Computed values

compound; space group; case; theory; remark; result
VFe3O6; No. 146; -; PET-OMat-S (machine-learned potential); not the ground state; "Voigt–Reuss–Hill shear modulus 59.38 GPa; VRH Young's modulus 160.4 GPa; enthalpy of mixing ΔH_mix from the R-3c end members Fe2O3 and V2O3 0.468 meV per atom; Poisson's ratio (Voigt–Reuss–Hill average) 0.351; polycrystalline longitudinal sound velocity 7.252 km/s; shear sound speed (polycrystalline) 3.477 km/s"
Fe2Co3Sn; No. 164; -; hybrid DFT (HSE06); -; volume 12.9 Å3/atom
NaZn2AlTe4; I-42m; -; DFT (PBEsol); -; formation enthalpy -0.46 eV/atom
β-KrF2; -; at a pressure of 2 GPa; DD-PBE0; -; calculated band gap 6.71 eV
CoCu2In2; No. 156; at a pressure of 16 GPa; DFT (LDA); -; volume 13.9 Å3/atom
Lu2S2Te; No. 71; -; DFT (PBEsol); -; static dielectric constant ε0 15.7
CsZn2BO3Cl2; No. 155; -0.5% (0001) biaxial strain; DFT (r2SCAN); -; calculated band gap 4.38 eV
In2ScAlO6; No. 148; -; PET-OMat-S (machine-learned potential); -; "Voigt–Reuss–Hill shear modulus 81.42 GPa; VRH Young's modulus 205.5 GPa; single-crystal elastic constant C11 313.5 GPa; single-crystal elastic constant C12 125.1 GPa; single-crystal elastic constant C13 65.18 GPa; single-crystal elastic constant C33 204.5 GPa"
TiZr3Mo2C3; No. 156; -; DFT (r2SCAN); -; formation enthalpy -0.50 eV/atom
VRuCo2; No. 123; -; DFT (PBEsol); without LO-TO splitting; maximum zone-center phonon frequency (no LO-TO splitting) 245 cm^-1
Ti3Mn2Fe; No. 123; ε_biax = +3% in the (001) plane, all other strains zero; DFT (PBEsol); -; "DOS within ~0.2 eV of EF 0.817 states/eV per atom; spin polarization P close to the Fermi level -50.02 %; maximum spin magnetic moment on a single atom 0.925 μB; total energy per atom referenced to zero strain 30.07 meV per atom; mean in-plane stress σ∥ (positive = tensile) 11.98 GPa"
BaBi2O4; Cmcm; -; DFT (PBEsol); -; volume 17.1 Å3/atom